Computed values

| Formula | Case | Method | Remark | Mean H-N ICOHP (added H bonded to 1 N) [eV] | Mean H-N bond order ICOBI (added H bonded to 1 N) |
|---|---|---|---|---|---|
| GaN(10-10) passivated by one NH2 on each outermost Ga and one H on each outermost N, with 6.1 HF per nm² adsorbed | 0.99 nm² surface cell | r²SCAN+rVV10 | from a provisional projection | -8.87 | 0.85 |